DFT results

PBE gives Lu3ScAu4Sn4 (No. 215) a ΔEf of -0.78 eV per atom.